Computed values

Calculations on the gas-phase dissociative electron attachment e⁻ + C2H5 → CH3 + CH2⁻ (parent molecule: ethyl radical) with r2SCAN-D4//ωB97X-D3(BJ) (remark: not checked against measurements) yield a thermochemical threshold at 0 K of 3.50 eV.
Calculations on dissociative ionization of gaseous B(SiH3)Cl2 into B(SiH3)Cl + Cl⁺ + 2 e⁻ by electron impact with B2GP-PLYP-D3(BJ)//ωB97X-D3(BJ) (remark: not checked against measurements) yield a thermochemical threshold at 0 K of 17.89 eV.
With CCSD(T)//ωB97X-D3(BJ), we obtain for the gas-phase dissociative ionization e⁻ + GeH(vinyl) → Ge(vinyl) + H⁺ + 2 e⁻ (remark: not checked against measurements) a thermochemical threshold at 0 K of 16.56 eV.
Calculations on the gas-phase ion-pair process e⁻ + Fe(PF3)3 → Fe(PF3)2⁺ + PF3⁻ + e⁻ with B2GP-PLYP-D3(BJ)//ωB97X-D3(BJ) (remark: not checked against measurements; spin-contaminated) yield a thermochemical threshold at 0 K of 8.19 eV.